Computed values

At the transition-state theory on r²SCAN+rVV10 level, the reaction Si-H + H2S → Si-SH + H2 of one molecule with one Si-H bond in hydrogenated amorphous silicon carbide (a-SiC:H, 42 at.% H, Si40C44H60 cell) (one 1.49 Å bond chosen for a low-energy saddle point, first coordination shell 1 H + 3 C around the attacked Si and 1 Si around the leaving H) (remark: not checked against measurements; the glass is a bond-switching model; may be several orders of magnitude too high; no tunnelling or back reaction) shows a lg k at 25 °C (rate constant k in s⁻¹, reactant molecule already beside the bond) of -11.5 and a log10 of the rate in s⁻¹, normalized per bond, at the equilibrium gas loading for 1 bar and 25 °C of -19.7.
According to transition-state theory on r²SCAN+rVV10, the reaction Si-O + H2 → Si-H + H-O of one molecule with one Si-O bond in vitreous Al2SiO5 (attack at Si 4-fold coordinated by O, leaving O linked to 1 Si and 1 Al with a 113° bond angle, one 1.61 Å bond chosen for low product energy) (remark: not checked against measurements; a learned potential made the glass; other bonds change too; may be several orders of magnitude too high; the search is unsure in glasses with a metal; the highest of 2 saddles; no tunnelling or back reaction) has a lg k at 25 °C (rate constant k in s⁻¹, reactant molecule already beside the bond) of -18.5 and a log10 of the rate in s⁻¹, normalized per bond, at the equilibrium gas loading for 1 bar and 25 °C of -22.0.
According to rev-vdW-DF2 + harmonic transition-state theory, inward diffusion of C at the Si-terminated MnP-type RhSi(011) surface (b < a < c, 1.3×10¹⁴ C atoms/cm², inward from the best on-surface site to the best site in the top 2.15 Å) (remark: not checked against measurements; a lower route may have been missed) has a log₁₀ rate constant (s⁻¹) at 200 °C of -3.2, a log₁₀ rate constant (s⁻¹) at 300 °C of -0.4 and a log₁₀ rate constant (s⁻¹) at 400 °C of 1.6.
At the transition-state theory on r²SCAN+rVV10 level, the reaction Si-O + HCl → Si-Cl + H-O of one molecule with one Si-O bond in low-density non-crystalline SiO2 (one scissile bond of 1.62 Å selected for a low-lying transition state, with 4 O around the target Si and 2 Si around the leaving O, whose other bond is at 123° to it) (remark: not checked against measurements; the glass is a bond-switching model; may be several orders of magnitude too high; the attacked bond doesn't fully break; no tunnelling or back reaction) shows a lg k at 25 °C (rate constant k in s⁻¹, reactant molecule already beside the bond) of -3.8 and a log10 of the rate in s⁻¹, normalized per bond, at the equilibrium gas loading for 1 bar and 25 °C of -5.0.
According to rev-vdW-DF2 + harmonic transition-state theory, N diffusing outward at the Mo(111) surface (θ_N = 9.7 nm⁻² (5 atoms/cell), least-bound atom, IS: lowest minimum at depth 2.15–4.3 Å, FS: lowest subsurface minimum at depth ≤ 2.15 Å, rest of the adlayer still adsorbed) (remark: not checked against measurements; the layer reconstructs the surface, and other reconstructions may be lower; a whole plane shifted sideways, so it may depend on the slab's size; the saddle leads to a state with another adatom moved) has a log₁₀ rate constant (s⁻¹) at 200 °C of 2.8, a log₁₀ rate constant (s⁻¹) at 300 °C of 4.6 and a log₁₀ rate constant (s⁻¹) at 400 °C of 5.9.
At the BEEF-vdW + harmonic transition-state theory on rescaled rev-vdW-DF2 geometries and vibrations level, outward diffusion of N at the stepped Ru(10-15) surface (1.0 N atoms/nm², from its most stable site up to 2.15 Å deep to that on the surface) (remark: the same calculation in rev-vdW-DF2 missed its lab check; almost no barrier, so only a formal rate) shows a log₁₀ rate constant (s⁻¹) at 200 °C of 12.8, a log₁₀ rate constant (s⁻¹) at 300 °C of 12.9 and a log₁₀ rate constant (s⁻¹) at 400 °C of 12.9.
According to transition-state theory on r²SCAN+rVV10, the reaction Si-O + HBr → Si-Br + H-O of one molecule with one Si-O bond in Si40O40N18C10H14 model of amorphous SiOCN with 11 at.% hydrogen (one scissile bond of 1.63 Å selected for a low-lying transition state, with 4 O around the target Si and 2 Si around the leaving O, whose other bond is at 144° to it) (remark: not checked against measurements; the glass is a bond-switching model; may be several orders of magnitude too high; rough, as the saddle's unstable mode wasn't resolved; no tunnelling or back reaction) has a lg k at 25 °C (rate constant k in s⁻¹, reactant molecule already beside the bond) of -4.2 and a log10 of the rate in s⁻¹, normalized per bond, at the equilibrium gas loading for 1 bar and 25 °C of -4.2.
At the transition-state theory on r²SCAN+rVV10 level, the reaction Si-O + NH3 → Si-NH2 + H-O of one molecule with one Si-O bond in vitreous TiSi2O6 (one typical bond, r = 1.63 Å, θ(Si–O–Si) = 126°, nearest neighbors of attacked Si: 4 O, of leaving O: 2 Si) (remark: not checked against measurements; a learned potential made the glass; other bonds change too; may be several orders of magnitude too high; the search is unsure in glasses with a metal; includes the molecule's move from another atom, where it may react more easily; no tunnelling or back reaction) shows a lg k at 25 °C (rate constant k in s⁻¹, reactant molecule already beside the bond) of -25.3.
According to BEEF-vdW + harmonic transition-state theory on rescaled rev-vdW-DF2 geometries and vibrations, inward diffusion of F at the Ru/Si-terminated CsCl-type RuSi(110) surface (most weakly bound F adatom at a coverage of 9.6 atoms/nm² (7 per cell), the rest remaining adsorbed, from its most stable surface site to its most stable subsurface site within 2.15 Å of the surface) (remark: not checked against measurements; metastable, as a structure with another adatom moved lies lower; the saddle leads to a state with a displaced host atom) has a log₁₀ rate constant (s⁻¹) at 200 °C of -29.2, a log₁₀ rate constant (s⁻¹) at 300 °C of -21.9 and a log₁₀ rate constant (s⁻¹) at 400 °C of -16.8.
At the RPBE + harmonic transition-state theory on rescaled rev-vdW-DF2 geometries and vibrations level, O diffusion into the Al-terminated γ-TiAl(110) surface (indices of the four-atom cell, the most weakly bound atom of an adsorbed layer of 10.2 O atoms/nm² (7 per cell), with the others left on the surface, from its most stable site up to 2.15 Å deep to that 2.15 to 5 Å deep) (remark: not checked against measurements; metastable, as a structure with another adatom moved lies lower) shows a log₁₀ rate constant (s⁻¹) at 200 °C of -1.2, a log₁₀ rate constant (s⁻¹) at 300 °C of 1.2 and a log₁₀ rate constant (s⁻¹) at 400 °C of 3.0.
At the r²SCAN+rVV10 + harmonic transition-state theory on rescaled rev-vdW-DF2 geometries and vibrations level, inward migration of O at the NbSi2(10-12) surface with Si termination (most weakly bound O adatom at a coverage of 9.8 atoms/nm² (10 per cell), the rest remaining adsorbed, from its most stable surface site to its most stable subsurface site within 2.15 Å of the surface) (remark: not checked against measurements; the layer reconstructs the surface, and other reconstructions may be lower; metastable, as a structure with one of the layer's atoms under the surface lies lower; the saddle leads to a state with another adatom moved) shows a log₁₀ rate constant (s⁻¹) at 200 °C of -11.5, a log₁₀ rate constant (s⁻¹) at 300 °C of -7.2 and a log₁₀ rate constant (s⁻¹) at 400 °C of -4.2.
At the rev-vdW-DF2 + harmonic transition-state theory level, fluorine ingress at the Al/Ir-terminated (110) face of IrAl (most weakly bound F adatom at a coverage of 5.9 atoms/nm² (3 per cell), the rest remaining adsorbed, from its most stable surface site to its most stable subsurface site within 2.15 Å of the surface) (remark: not checked against measurements; a whole plane shifted sideways, so it may depend on the slab's size; the saddle leads to a state with another adatom moved) shows a log₁₀ rate constant (s⁻¹) at 200 °C of -41.3, a log₁₀ rate constant (s⁻¹) at 300 °C of -32.1 and a log₁₀ rate constant (s⁻¹) at 400 °C of -25.6.
At the r²SCAN+rVV10 + harmonic transition-state theory on rescaled rev-vdW-DF2 geometries and vibrations level, inward migration of H at the Mo3Si(110) surface with Si termination (7 H per cell (10.3 nm⁻²), the most weakly bound one diffusing from its most stable site in the first 2.15 Å to the most stable site 2.15–4.3 Å below the surface while the others stay on the surface, no tunneling) (remark: not checked against measurements) shows a log₁₀ rate constant (s⁻¹) at 200 °C of 4.4, a log₁₀ rate constant (s⁻¹) at 300 °C of 6.0 and a log₁₀ rate constant (s⁻¹) at 400 °C of 7.1.
According to RPBE + harmonic transition-state theory on rescaled rev-vdW-DF2 geometries and vibrations, outward diffusion of N at the Si-terminated tetragonal WSi2(112) surface (the most weakly bound atom of an adsorbed layer of 4.8 N atoms/nm² (4 per cell), with the others left on the surface, from its most stable site 2.15 to 4.3 Å deep to that up to 2.15 Å deep) (remark: not checked against measurements) has a log₁₀ rate constant (s⁻¹) at 200 °C of 6.8, a log₁₀ rate constant (s⁻¹) at 300 °C of 7.9 and a log₁₀ rate constant (s⁻¹) at 400 °C of 8.7.
According to RPBE + harmonic transition-state theory on rescaled rev-vdW-DF2 geometries and vibrations, inward migration of C at the NiAl(100) surface with Al termination (C coverage 1.5 × 10¹⁴ cm⁻², on-surface → subsurface (to 2.15 Å depth), lowest-energy site for each) (remark: not checked against measurements; the saddle leads to a state with a displaced host atom) has a log₁₀ rate constant (s⁻¹) at 200 °C of -9.7, a log₁₀ rate constant (s⁻¹) at 300 °C of -5.6 and a log₁₀ rate constant (s⁻¹) at 400 °C of -2.8.
At the BEEF-vdW + harmonic transition-state theory on rescaled rev-vdW-DF2 geometries and vibrations level, outward H diffusion at TiSi(210) (Si/Ti termination) (axes b < c < a, the most weakly bound atom of an adsorbed layer of 10.3 H atoms/nm² (10 per cell), with the others left on the surface, from its most stable site 2.15 to 4.3 Å deep to that up to 2.15 Å deep, no tunneling) (remark: not checked against measurements; the saddle leads to a state with another adatom moved) shows a log₁₀ rate constant (s⁻¹) at 200 °C of 4.8, a log₁₀ rate constant (s⁻¹) at 300 °C of 6.3 and a log₁₀ rate constant (s⁻¹) at 400 °C of 7.3.
At the transition-state theory on r²SCAN+rVV10 level, the reaction Si-C + HCl → Si-Cl + H-C of one molecule with one Si-C bond in H-free a-SiO_xC_y with 9 at.% C (cell composition Si42C10O64) (local environment of one typical 1.89 Å bond: 3 O and 1 C around the attacked Si, 4 Si around the leaving C, whose remaining bonds make 107°, 114° and 117° with that bond) (remark: not checked against measurements; the glass is a bond-switching model; may be several orders of magnitude too high; rough, as the saddle's unstable mode wasn't resolved; no tunnelling or back reaction) shows a lg k at 25 °C (rate constant k in s⁻¹, reactant molecule already beside the bond) of -17.1 and a log10 of the rate in s⁻¹, normalized per bond, at the equilibrium gas loading for 1 bar and 25 °C of -41.6.
At the rev-vdW-DF2 + harmonic transition-state theory level, near-surface outward diffusion of atomic C in the Al-terminated Al3Ti(110) slab (1.4 C nm⁻², initial state: lowest-energy site 2.15–5 Å deep, final state: lowest-energy site ≤ 2.15 Å deep) (remark: not checked against measurements; a whole plane shifted sideways, so it may depend on the slab's size) shows a log₁₀ rate constant (s⁻¹) at 200 °C of -5.9, a log₁₀ rate constant (s⁻¹) at 300 °C of -2.5 and a log₁₀ rate constant (s⁻¹) at 400 °C of -0.2.
According to transition-state theory on r²SCAN+rVV10, the reaction Sr-O + NH3 → Sr-NH2 + H-O of one molecule with one Sr-O bond in vitreous SrTiO3 (site picked for a low product: 2.61 Å bond, attacked Sr coordinated by 8 O, leaving O coordinated by 1 Ti and 3 Sr at 87°, 104°, 159° to the bond) (remark: not checked against measurements; a learned potential made the glass; other bonds change too; the search is unsure in glasses with a metal; the attacked bond doesn't fully break; no tunnelling or back reaction) has a lg k at 400 °C (rate constant k in s⁻¹, reactant molecule already beside the bond) of 12.1, a log10 of the rate in s⁻¹, normalized per bond, at the equilibrium gas loading for 1 bar and 400 °C of 1.2, a lg k at 900 °C (rate constant k in s⁻¹, reactant molecule already beside the bond) of 12.6 and a log10 of the rate in s⁻¹, normalized per bond, at the equilibrium gas loading for 1 bar and 900 °C of 2.7.
At the BEEF-vdW + harmonic transition-state theory on rescaled rev-vdW-DF2 geometries and vibrations level, sulfur ingress at the (100) face of copper (1.7 S nm⁻², incorporation from the most stable surface site into the most stable subsurface site (2.15–4.3 Å deep)) (remark: not checked against measurements; the saddle leads to a state with a displaced host atom) shows a log₁₀ rate constant (s⁻¹) at 200 °C of -29.2, a log₁₀ rate constant (s⁻¹) at 300 °C of -21.9 and a log₁₀ rate constant (s⁻¹) at 400 °C of -16.8.
According to transition-state theory on ωB97M-V//PBE0-D3(BJ) with Lindemann falloff, the gas-phase reaction CH2CCHNH2 → CHCCHNH + H2 (remark: this method missed its lab check on main-group rates) has a log10(k/s⁻¹) at 300 °C and 100 Pa N2 of -15.4.
According to transition-state theory on r²SCAN+rVV10, the reaction Si-O + H2S → Si-SH + H-O of one molecule with one Si-O bond in organosilicate glass (SiCOH) with one methyl group to each Si (modelled as Si22C22O33H66) (at one 1.65 Å bond picked for a low product, with the attacked Si bonded to 3 O and 1 C, and the leaving O to 2 Si at an angle of 128° to the bond) (remark: not checked against measurements; the glass is a bond-switching model; may be several orders of magnitude too high; rough, as the saddle's unstable mode wasn't resolved; no tunnelling or back reaction) has a lg k at 25 °C (rate constant k in s⁻¹, reactant molecule already beside the bond) of -21.0 and a log10 of the rate in s⁻¹, normalized per bond, at the equilibrium gas loading for 1 bar and 25 °C of -25.6.
At the BEEF-vdW + harmonic transition-state theory on rescaled rev-vdW-DF2 geometries and vibrations level, outward diffusion of B at the Rh(110) surface (1.6 B atoms/nm², from its most stable site 2.15 to 4.3 Å deep to that up to 2.15 Å deep) (remark: not checked against measurements) shows a log₁₀ rate constant (s⁻¹) at 200 °C of -5.5, a log₁₀ rate constant (s⁻¹) at 300 °C of -2.2 and a log₁₀ rate constant (s⁻¹) at 400 °C of 0.1.
According to r²SCAN+rVV10 + harmonic transition-state theory on rescaled rev-vdW-DF2 geometries and vibrations, B diffusing outward at the Ni(111) surface in the ferromagnetic state (2.1 B nm⁻², initial state: lowest-energy site 2.15–4.3 Å deep, final state: lowest-energy site ≤ 2.15 Å deep) (remark: not checked against measurements) has a log₁₀ rate constant (s⁻¹) at 200 °C of -3.5, a log₁₀ rate constant (s⁻¹) at 300 °C of -0.5 and a log₁₀ rate constant (s⁻¹) at 400 °C of 1.5.
According to rev-vdW-DF2 + harmonic transition-state theory, out-diffusion of B at the C54-TiSi2(131) surface terminated by both Si and Ti (axes a < b < c, 1.4 B atoms/nm², from its most stable site 2.15 to 4.3 Å deep to that up to 2.15 Å deep) (remark: not checked against measurements; the saddle leads to a state with a displaced host atom) has a log₁₀ rate constant (s⁻¹) at 200 °C of 6.7, a log₁₀ rate constant (s⁻¹) at 300 °C of 7.9 and a log₁₀ rate constant (s⁻¹) at 400 °C of 8.7.
According to RPBE + harmonic transition-state theory on rescaled rev-vdW-DF2 geometries and vibrations, oxygen ingress at the Co/Si-terminated (100) face of CoSi (most weakly bound O adatom at a coverage of 5.1 atoms/nm² (4 per cell), the rest remaining adsorbed, from its most stable surface site to its most stable subsurface site within 2.15 Å of the surface) (remark: not checked against measurements; rough, as the saddle is mainly a motion of other atoms; the saddle leads to a state with another adatom moved) has a log₁₀ rate constant (s⁻¹) at 200 °C of -7.2, a log₁₀ rate constant (s⁻¹) at 300 °C of -3.7 and a log₁₀ rate constant (s⁻¹) at 400 °C of -1.3.
At the rev-vdW-DF2 + harmonic transition-state theory level, inward migration of S at the PtSi(011) surface with Si termination (b < a < c, 1.3×10¹⁴ S atoms/cm², inward from the best on-surface site to the best site in the top 2.37 Å) (remark: not checked against measurements; the saddle leads to a state with a displaced host atom) shows a log₁₀ rate constant (s⁻¹) at 200 °C of -29.5, a log₁₀ rate constant (s⁻¹) at 300 °C of -22.2 and a log₁₀ rate constant (s⁻¹) at 400 °C of -17.2.
At the RPBE + harmonic transition-state theory on rescaled rev-vdW-DF2 geometries and vibrations level, in-diffusion of F at Mo/Si-terminated tetragonal MoSi2(110) (1.9 F nm⁻², incorporation from the most stable surface site into the most stable subsurface site (2.15–4.3 Å deep)) (remark: not checked against measurements; rough, as the saddle is mainly a motion of other atoms; the saddle leads to a state with a displaced host atom) shows a log₁₀ rate constant (s⁻¹) at 200 °C of -50.1, a log₁₀ rate constant (s⁻¹) at 300 °C of -39.3 and a log₁₀ rate constant (s⁻¹) at 400 °C of -31.8.
According to transition-state theory on r²SCAN+rVV10, the reaction Si-O + NH3 → Si-NH2 + H-O of one molecule with one Si-O bond in amorphous La2Si2O7 (at one 1.71 Å bond picked as typical, with the attacked Si bonded to 4 O, and the leaving O to 2 Si and 1 La at angles of 88° and 127° to the bond) (remark: not checked against measurements; a learned potential made the glass; other bonds change too; may be several orders of magnitude too high; the search is unsure in glasses with a metal; the highest of 2 saddles; includes the molecule's move from another atom, where it may react more easily; rough, as the saddle's unstable mode wasn't resolved; a higher saddle may lie on the way; no tunnelling or back reaction) has a lg k at 25 °C (rate constant k in s⁻¹, reactant molecule already beside the bond) of -11.1.
At the transition-state theory on r²SCAN+rVV10 level, the reaction Zn-O + H2 → Zn-H + H-O of one molecule with one Zn-O bond in vitreous InGaZnO4 (one site chosen for a low-lying TS, bond length 1.97 Å, attacked Zn neighbors: 4 O, leaving O neighbors: 2 Zn + 2 In, angles to the bond: 84°, 113°, 166°) (remark: not checked against measurements; a learned potential made the glass; the search is unsure in glasses with a metal; reducing the cations instead may be far more favourable; no tunnelling or back reaction) shows a lg k at 400 °C (rate constant k in s⁻¹, reactant molecule already beside the bond) of 7.3, a log10 of the rate in s⁻¹, normalized per bond, at the equilibrium gas loading for 1 bar and 400 °C of 0.0, a lg k at 900 °C (rate constant k in s⁻¹, reactant molecule already beside the bond) of 9.3 and a log10 of the rate in s⁻¹, normalized per bond, at the equilibrium gas loading for 1 bar and 900 °C of 2.8.
According to transition-state theory on r²SCAN+rVV10, the reaction As-As + HCl → As-Cl + H-As of one molecule with one As-As bond in amorphous As2Se3 (at one 2.5 Å bond picked as typical, with the attacked As bonded to 2 Se and 1 As, and the leaving As to 2 Se and 1 As at angles of 89° and 101° to the bond) (remark: not checked against measurements; a learned potential made the glass; may be several orders of magnitude too high; the highest of 2 saddles; no tunnelling or back reaction) has a lg k at 25 °C (rate constant k in s⁻¹, reactant molecule already beside the bond) of -2.4 and a log10 of the rate in s⁻¹, normalized per bond, at the equilibrium gas loading for 1 bar and 25 °C of -13.3.
According to BEEF-vdW + harmonic transition-state theory on rescaled rev-vdW-DF2 geometries and vibrations, inward migration of F at the IrSi(011) surface with Si termination (b < a < c, 1.3×10¹⁴ F atoms/cm², inward from the best on-surface site to the best site in the top 2.15 Å) (remark: not checked against measurements; the saddle leads to a state with a displaced host atom) has a log₁₀ rate constant (s⁻¹) at 200 °C of -48.1, a log₁₀ rate constant (s⁻¹) at 300 °C of -37.5 and a log₁₀ rate constant (s⁻¹) at 400 °C of -30.1.